| compound | space group | case | theory | remark | mean electron effective mass [m_e] |
|---|---|---|---|---|---|
| Li₄InVO₆ (lithium indium vanadium oxide) | Cm, no. 8 | - | GGA-PBE | doubtful | 4.13 |
| ordered Ga₀.₅Al₀.₅N | P3m1, no. 156 | - | GGA-PBE | - | 0.25 |
| ordered Ge₀.₃Si₀.₇ | Cm, no. 8 | uniaxial strain ∥ [100]: +1.2% | GFN1-xTB (tight binding) | - | 0.33 |
| rhombohedral TaBiBa₂O₆ | - | -1% equibiaxial strain in (0001) | GGA-PBEsol | - | 0.49 |
| Pb₂BiNbO₆ (lead bismuth niobium oxide) | Pmm2, no. 25 | - | LDA | - | 0.50 |
| Pb4SSeTe2 | Pm | - | rev-vdW-DF2 | doubtful | 0.21 |
| GeSe | - | sheet | GGA-PBE | doubtful | 0.20 |
| SnSi7C8 | R3m | +2.4% shear strain between [0001] and [1-100] | GFN1-xTB (tight binding) | - | 0.86 |
| Sn₂Cs₂Cl₃Br₃ | P4mm, no. 99 | - | GGA-PBEsol | - | 0.41 |
| monoclinic rubidium molybdate | - | uniaxial strain ∥ [100]: +2% | GGA-PBE | doubtful | 2.04 |
| BST50 | I4mm, no. 107 | -2.4% equibiaxial strain in (001) | GLLB-SC | doubtful | 0.79 |
| BaGeZr₂O₆ | Pmm2, no. 25 | - | GGA-PBEsol | - | 1.10 |